r2SCAN run on a stack of amorphous HfO2 between TiN(111) electrodes with 5.2 more O per nm², interface 1 (remark: one small model of the interface; the same calculation in HSE06 failed its lab check on electron barriers) finished: hole barrier from the Fermi level to the oxide's VBM = 4.04 eV